Calculated properties

Q: What does PBEsol ΔSCF on r2SCAN+rVV10 geometries give for a Cl atom (in Cl4H5HfN3Ta; bonded to Ta; Cl-Ta 2.42 Å; one of 3 alike) of the adsorbed product of the step Hf-N-H* + TaCl5 → Hf-N-TaCl4* + HCl (earlier: HfCl4 binds at N-H and loses Cl as HCl, then NH3 replaces the grafted group's Cl with NH2, releasing HCl (three times)) on NH2/NH-terminated β-Si3N4(0001) with 6.0 NH2 nm⁻² and 6.0 NH nm⁻² (coverage 0.67 × 10¹⁴ cm⁻²) (remark: not checked against measurements; the product may have lower forms)?
A: The Cl 2p3/2 binding energy shift relative to the average over inequivalent Cl atoms bonded to Ta in gas-phase TaCl5 is -3.96 eV.

Task: estimate the RPBE//rev-vdW-DF2 result for the dissociation of adsorbed NH2 into adsorbed NH and H on Pt(111).
Answer: forward activation barrier from the adsorbed reactant 1.28 eV

Task: estimate the RPBE//rev-vdW-DF2 result for MoO(CH2CHCH2)* on Mo(110) (remark: the same calculation in rev-vdW-DF2 missed its lab check).
Answer: E_form using solid Mo and CH4, H2O and H2 gases as references 2.01 eV

Task: estimate the binary-encounter-Bethe (BEB) theory on Hartree-Fock orbitals with an ωB97M-V threshold result for gaseous BH(NHMe)2 (name: bis(methylamino)borane) (remark: not checked against measurements).
Answer: total ionisation cross section σ_ion for 70 eV electrons 12.4 Å², total ionisation cross section σ_ion for 100 eV electrons 12.1 Å², total ionisation cross section σ_ion for 200 eV electrons 9.69 Å², total ionisation cross section σ_ion for 500 eV electrons 5.71 Å² and total ionisation cross section σ_ion for 1000 eV electrons 3.47 Å²

Q: What does r2SCAN+rVV10 give for Pca2₁ Hf0.5Zr0.5O2 with 6.25% Al on cation sites, compensated by vacancies on 1.56% of O sites (film orientation (111), biaxial strain -1%, one Hf15Zr15Al2O63 SQS, switching path: uniform, via Pbcm, oxygen through the cation planes) (remark: not checked against measurements)?
A: The ferroelectric switching barrier is 135.3 meV per formula unit, the energy offset of the reversed-polarization state from the starting state, without dopant migration is 11.1 meV per formula unit, the Psp (half the switching charge along c) is 72.2 μC/cm2 and the Ps along the film normal is 42.7 μC/cm2.

Task: estimate the RPBE//r2SCAN+rVV10 result for the reaction O-Si(SiCl3)Cl2* + H2O → O-Si(SiCl3)Cl(OH)* + HCl (co-reactant's ligand exchange; following O-H* + Si2Cl6 → O-Si(SiCl3)Cl2* + HCl; the grafted Si is bonded to one O of the surface; SiCl3 = trichlorosilyl) on α-cristobalite SiO2(101) with 4.9 single Si-OH groups per nm² (1.63 nm² slab cell) (remark: not checked against measurements).
Answer: energy of adsorption before reaction, with negative values for bound states -0.19 eV, energy of reaction between isolated reactants and isolated products -0.34 eV, E_rxn with the gaseous product still adsorbed, relative to the separated reactants -0.31 eV and desorption energy of the gas-phase product -0.03 eV

Task: estimate the harmonic transition-state theory on RPBE//rev-vdW-DF2 result for the elementary step Ni(NO)* → Ni* + NO* on the Si-terminated NiSi2(111) slab (remark: the surface itself rearranges; a lower minimum than the products' lies just after the saddle).
Answer: base-10 logarithm of the per-site reverse rate constant in s⁻¹ at 300 °C and unit coverages 7.9

Task: estimate the DFT (r2SCAN) result for the jump of one matrix silicon atom into an adjacent vacant silicon site in tetragonal WSi2 (I4/mmm) (migration path of 2.58 Å, initial-to-final site vector (0, 0, 0.33) in crystal coordinates) (remark: not checked against measurements).
Answer: migration energy Em 1.33 eV